Calculated properties

Within PET-OMAD-S (machine-learned potential), PbSnSe2 (R-3m) is found to have a formation energy of -0.48 eV/atom.